Simulation summary

Crystal; Symmetry; Case; Method; Result
2H-ScCuO₂; -; point defect Nb_Cu, 1 out of 8; GGA-PBEsol; cell spin magnetic moment 2 μ_B
Zr₃CrSe₆; R-3, no. 148; -; GGA-PBEsol; "average DOS within approximately ±0.4 eV of the Fermi level 0.444 states/eV per atom; spin polarisation in the vicinity of the Fermi level 5.49 %; largest on-site spin moment 2.622 μ_B"